- Cd2 F4 Sb2 Sr3 [I4/mmm], V$_{\mathrm{F}}$ center: r2SCAN+rVV10, against HSE06's band edges donor depth below E$_c$ 0.99 eV, acceptor transition level relative to the valence band maximum 1.47 eV, distance of the deepest charge transition level from the closer band edge 0.69 eV